At the r2SCAN level, Ag diffusion by exchange with a vacancy in titanium [P63/mmc] (substituting for Ti, as a complex with a vacant Ti site) shows a magnetic moment of Ag (at the transition state) of 0.05 μB, a relaxation volume (at the transition state) of -5.5 Å³ and a shortest Ag-Ti distance (at the transition state) of 2.60 Å.
At the PBEsol level, a foreign Ag atom on the (111) crystal face of nickel [Fm-3m] (Ag adsorbed at a terrace fcc site, one atom every 7.3 Å along the step direction, unreconstructed stepped (332) surface with 11.3 Å wide terraces separated by close-packed, {111}-microfaceted B steps) shows a magnetic moment of Ag of 0.0 μB.
At the r2SCAN level, Ag on Ta's site in Ta2C [P-3m1] shows a magnetic moment of Ag of 0.0 μB, a relaxation volume of 1.3 Å³, a shortest Ag-C distance of 2.46 Å and a shortest Ag-Ta distance of 2.85 Å.
At the r2SCAN level, Ag diffusion by exchange with a vacancy in zirconium [P63/mmc] (substituting for Zr, as a complex with a vacant Zr site) shows a magnetic moment of Ag (in the lowest state) of 0.01 μB, a relaxation volume (in the lowest state) of -17.3 Å³ and a shortest Ag-Zr distance (in the lowest state) of 3.11 Å.
At the r2SCAN level, interstitial Ag in amorphous Ti37Al27C36 (seeded in the largest open-volume sites and relaxed, site-averaged) (remark: a learned potential made the glass) shows a magnetic moment of Ag (at rest) of 0.0 μB and a distance from Ag to its nearest atom (at rest) of 2.40 Å.
According to r2SCAN, Ag diffusion by exchange with a vacancy in dititanium nitride [P42/mnm] (substituting for Ti, as a complex with a vacant Ti site) has a magnetic moment of Ag (in the lowest state) of 0.01 μB, a relaxation volume (in the lowest state) of 0.7 Å³, a shortest Ag-N distance (in the lowest state) of 2.38 Å and a shortest Ag-Ti distance (in the lowest state) of 2.78 Å.